First-principles data

Compound	Symmetry	Method	Result
TlMnCl₄	Cccm	r2SCAN+U+rVV10	m*_h,∥c 0.90 m₀; a-axis hole mass m_h,a 3.2 m₀; hole eff. mass (b direction) 39 m₀
Ag₂CdSiTe₂Se₂	Fmm2	r2SCAN+rVV10	a-axis hole mass m_h,a 0.25 m₀; hole eff. mass (b direction) 1.4 m₀; m*_h,∥c 6.6 m₀
Tl3TiCl7	Cm	r2SCAN+rVV10	m*_h,∥c 0.73 m₀; hole eff. mass (b direction) 3.4 m₀; m_h* normal to the bc plane 15 m₀
Cu₂ZnHfS₄	I4̄2m	r2SCAN	m_h* (ab plane) 2.6 m₀; m*_h,∥c 5.9 m₀
Sr₃SbAs	Pmmn	r2SCAN+rVV10	hole eff. mass (b direction) 0.37 m₀; a-axis hole mass m_h,a 1.8 m₀; m*_h,∥c 9.4 m₀
LaTiO₂N	P1	r2SCAN	hole mass m_h at 18° off the b-axis 0.43 m₀; hole effective mass at 18° from the normal to the bc plane 0.54 m₀
C₄H₁₂CuN₂O₄	P2₁/c	r2SCAN+rVV10	effective mass of holes at 12° to the a-axis 3.9 m₀; valence-band hole effective mass at an angle of 12° to the reciprocal axis c* 9.9 m₀; hole eff. mass (b direction) 34 m₀
Ba₂H₃F	Pmc2₁	r2SCAN	a-axis hole mass m_h,a 1.7 m₀; m*_h,∥c 5.6 m₀; hole eff. mass (b direction) 8.6 m₀
La₆N₃S₄Cl	Pnma	r2SCAN	hole eff. mass (b direction) 2.0 m₀; m*_h,∥c 7.2 m₀; a-axis hole mass m_h,a 21 m₀
C₁₂H₁₂NaO₁₂Tb	C222₁	r2SCAN+rVV10	m*_h,∥c 1.0 m₀
CaY₂F₈	Cm	r2SCAN	hole mass 14° off the c-axis 3.4 m₀; hole effective mass at 14° from the normal to the bc plane 9.2 m₀; hole eff. mass (b direction) 25 m₀
Li2Mn3AlO8	C2/m	r2SCAN+U	valence-band hole effective mass at an angle of 21° to the reciprocal axis c* 1.1 m₀; hole eff. mass (b direction) 3.6 m₀
Na₂BiAsSe₄	P2/m	r2SCAN+rVV10	hole eff. mass (b direction) 0.58 m₀; effective mass of holes at 7° to the a-axis 1.3 m₀; valence-band hole effective mass at an angle of 7° to the reciprocal axis c* 3.7 m₀
Na2PtS3	C2/m	r2SCAN	effective mass of holes at 14° to the a-axis 4.1 m₀; valence-band hole effective mass at an angle of 14° to the reciprocal axis c* 5.2 m₀; hole eff. mass (b direction) 5.3 m₀
CuZn₂WO₆	P2₁/c	r2SCAN	hole eff. mass (b direction) 6.0 m₀; effective mass of holes at 2° to the a-axis 6.8 m₀
CsSr₂OsO₅	Immm	r2SCAN	hole eff. mass (b direction) 5.8 m₀; a-axis hole mass m_h,a 9.9 m₀; m*_h,∥c 18 m₀
K₂PbP₂O₇	P1̄	r2SCAN	hole mass m_h at 6° off the b-axis 4.4 m₀; m_h* at 15° from [101̄] 38 m₀; m_h* at 25° from [111] 50 m₀
ordered Mg₀.₅Zn₀.₅Te	P3m1	r2SCAN+rVV10	m_h* (ab plane) 0.80 m₀; m*_h,∥c 1.7 m₀
CaBiInCl₆	P3̄1c	r2SCAN+rVV10	m_h* (ab plane) 1.7 m₀; m*_h,∥c 2.0 m₀
ordered Sr₀.₅Ca₁.₅MnO₄	P4mm	r2SCAN+U	m_h* (ab plane) 2.9 m₀; m*_h,∥c 1.0 m₀
K₂HgO₂	I4/mmm	r2SCAN	m_h* (ab plane) 3.1 m₀
In(NO₃)₃	Cc	r2SCAN	m*_h,∥c 3.2 m₀; hole eff. mass (b direction) 36 m₀
CsRbZnSn	P21/m	r2SCAN	hole eff. mass (b direction) 1.4 m₀; effective mass of holes at 4° to the a-axis 1.5 m₀; valence-band hole effective mass at an angle of 4° to the reciprocal axis c* 4.4 m₀
Gd2Mo3O12	C2/c	r2SCAN	hole effective mass at 11° from the normal to the bc plane 6.7 m₀; hole mass 11° off the c-axis 10 m₀; hole eff. mass (b direction) 17 m₀